Simulation summary

[rev-vdW-DF2] α-cristobalite SiO2(101) with 4.9 single silanols per nm², band of the O-H stretch of weakly hydrogen-bonded OH bonded to Si (one mode per cell) at the reacting site after the step O-H* + SiMe2(NMe2)2 → O-SiMe2(NMe2)* + HNMe2, 1.6 nm² cell (remark: the product may have lower forms): mean length of the stretching bonds = 0.980 Å
[r²SCAN+rVV10] bare Si(100), with buckled dimers (p(2×2)), band of the antisymmetric N-C stretch of CH3 bonded to N (mixed with the skeletal bend at Si bonded to N and three Si; rock of CH3 bonded to N; one mode per cell) at the reacting site after the step SiMe3(NMe2) → SiMe3* + NMe2*, 1.2 nm² cell (remark: the product may have lower forms): mean length of the stretching bonds = 1.451 Å, Cartesian force constant between the bond's two atoms (along the bond) = 20.6 eV/Å², share of the named motion in the band = 60 %